First-principles data

the aqueous cleavage of the Si-O bond of Si(OH)3-OB(OH)2 (a cluster model of borosilicate glass) by F⁻, 3 further explicit waters, etchant at 1 mol/L, associative path; ωB97M-V/SMD//B3LYP-D4 (remark: this method missed its lab check); ΔG‡ at 25 °C (maximum rise in G from the reactants or any prior minimum): 45.3 kJ/mol; decadic logarithm of the Eyring–Polanyi rate per bond in s⁻¹ at 25 °C with etchant at 1 mol dm⁻³: 4.9; Eyring log(k$_2$/M⁻¹ s⁻¹) per bond at 25 °C and infinite dilution: 4.9
Si-Si scission by HF(aq) (Si model cluster: SiH$_2$(OH)-SiH$_2$SiH$_3$), 3 additional explicit water molecules, 1 M etchant, associative pathway, not the lowest path found; PBE0-D3(BJ)/SMD//B3LYP-D4 (remark: this method missed its lab check); ΔG‡ at 25 °C (maximum rise in G from the reactants or any prior minimum): 82.2 kJ/mol
aqueous Hf(OH)$_3$-OHf(OH)$_3$ + Cl⁻ reaction (Hf–O cleavage, HfO$_2$ cluster model), extra explicit waters: 3, etchant: 1 M, path: new group binds to the metal first; LC-ωPBE-D3(BJ)/SMD//B3LYP-D4 (remark: this method missed its lab check; the metal has fewer neighbors than in many solids, so may react far more easily than its film; the metal may hold too few waters; ωB97M-V's barriers on metals are below measured ones; forms with a further bridge, which can be much lower, were left out); ΔG‡ at 25 °C (maximum rise in G from the reactants or any prior minimum): 64.7 kJ/mol; decadic logarithm of the Eyring–Polanyi rate per bond in s⁻¹ at 25 °C with etchant at 1 mol dm⁻³: 1.5
oxidation of the Ge–Ge bond in the germanium cluster model GeHF$_2$–GeH$_3$ by peracetic acid in aqueous solution, multistep oxidation in 1 M etchant with 3 extra explicit solvent waters; PBE0-D3(BJ)/SMD//B3LYP-D4 (remark: this method missed its lab check; ωB97M-V's barriers for Ge and SiGe are far above those from measured etch rates); ΔG‡ at 25 °C (maximum rise in G from the reactants or any prior minimum): 96.9 kJ/mol; decadic logarithm of the Eyring–Polanyi rate per bond in s⁻¹ at 25 °C with etchant at 1 mol dm⁻³: -4.2
HF attack on a Ge(OH)$_3$-SiH$_3$ cluster representing SiGe with Ge–Si bond rupture in aqueous medium, 3 additional explicit water molecules, 1 M etchant, associative pathway, not the lowest path found; r2SCAN-D4/SMD//B3LYP-D4 (remark: this method missed its lab check; ωB97M-V's barriers for Ge and SiGe are far above those from measured etch rates); ΔG‡ at 25 °C (maximum rise in G from the reactants or any prior minimum): 161.4 kJ/mol
aqueous cleavage of the Si-O bond of Si(OH)3-OH by acetic acid, 3 additional explicit water molecules, 1 M etchant, associative pathway, not the lowest path found; r2SCAN-D4/SMD//B3LYP-D4 (remark: this method missed its lab check); ΔG‡ at 25 °C (maximum rise in G from the reactants or any prior minimum): 60.7 kJ/mol
aqueous oxidation of the Ge-Ge bond of Ge(GeH3)(SiH3)(OH)-GeH3 (a cluster model of SiGe) by HO2⁻, 3 addl. explicit H2O, 1 M etchant, alt. path (not lowest found), stepwise oxidation; ωB97M-V/SMD//B3LYP-D4 (remark: this method missed its lab check; rough, as a constrained structure stands in for a saddle; ωB97M-V's barriers for Ge and SiGe are far above those from measured etch rates); ΔG‡ at 25 °C (maximum rise in G from the reactants or any prior minimum): 86.1 kJ/mol
aqueous cleavage of the Sn-O bond of Sn(OH)3-OZn(OH)(H2O)2 (a cluster model of an oxide of In, Ga, Zn or Sn, such as IGZO or ITO) by HCl, route starting with metal binding of the new group, in 1 M pre-associated etchant with 3 extra explicit solvent waters; ωB97M-V/C-PCM//B3LYP-D4 (remark: this method missed its lab check; the metal has fewer neighbors than in many solids, so may react far more easily than its film; the metal may hold too few waters; ωB97M-V's barriers on metals are below measured ones; forms with a further bridge, which can be much lower, were left out); ΔG‡ at 25 °C (maximum rise in G from the reactants or any prior minimum): 64.4 kJ/mol; log10 of the Eyring rate constant per bond (s⁻¹) at 25 °C and 1 M preassociated etchant: 1.5
aqueous cleavage of the Si-F bond of SiF3-F by HO2⁻ (keeping its O-O bond), 3 additional explicit water molecules, 1 M etchant, associative pathway, not the lowest path found; ωB97M-V/SMD//B3LYP-D4 (remark: this method missed its lab check; rough, as a constrained structure stands in for a saddle); ΔG‡ at 25 °C (maximum rise in G from the reactants or any prior minimum): 68.4 kJ/mol
the aqueous oxidation of the Si-Si bond of Si(OH)2F-SiH3 (a cluster model of silicon) by peracetic acid, 3 further explicit waters, etchant at 1 mol/L, multistep oxidation; LC-ωPBE-D3(BJ)/SMD//B3LYP-D4 (remark: this method missed its lab check); ΔG‡ at 25 °C (maximum rise in G from the reactants or any prior minimum): 83.1 kJ/mol; decadic logarithm of the Eyring–Polanyi rate per bond in s⁻¹ at 25 °C with etchant at 1 mol dm⁻³: -1.8
HF attack on a Ge(SiH$_3$)(OH)$_2$-SiH$_3$ cluster representing SiGe with Ge–Si bond rupture in aqueous medium, 1 M etchant, 3 more waters treated explicitly, direct channel with no intermediate adduct, distinct from the lowest-lying path found; PBE0-D3(BJ)/SMD//B3LYP-D4 (remark: this method missed its lab check; ωB97M-V's barriers for Ge and SiGe are far above those from measured etch rates); ΔG‡ at 25 °C (maximum rise in G from the reactants or any prior minimum): 148.3 kJ/mol
Si–Si cleavage step in silicon wet etching by aqueous HF$_2$⁻ with NH$_4$⁺ (cluster model Si(SiH$_3$)$_2$(OH)-SiH$_3$), 1 M pre-complexed etchant, +3 explicit H2O, associative route; LC-ωPBE-D3(BJ)/SMD//B3LYP-D4 (remark: this method missed its lab check); ΔG‡ at 25 °C (maximum rise in G from the reactants or any prior minimum): 105.4 kJ/mol; log10 of the Eyring rate constant per bond (s⁻¹) at 25 °C and 1 M preassociated etchant: -5.7